DFT results

Task: estimate the HSE12 result for HfSnPtSe6 (R3) (at 3 GPa).
Answer: calculated direct band gap 1.928 eV

Q: What does PBE0-1/3 give for Mg2AuInS4 (I-42m) (+3% biaxial strain in the (001) plane, other dimensions held)?
A: The calculated direct band gap is 3.290 eV.

Task: estimate the AM05 result for orthorhombic YScInN3 (Imm2).
Answer: calculated direct band gap 1.434 eV

Q: What does HSE give for monoclinic SnS (P2_1/m)?
A: The calculated direct band gap is 1.430 eV and the hole eff. mass (directional harmonic avg.) is 0.188 m_0.
In the lab, SnS (orthorhombic, Pnma) shows a smallest direct gap of 1.3 eV (approximate) and a hole mass of 0.95 m_e (density-of-states).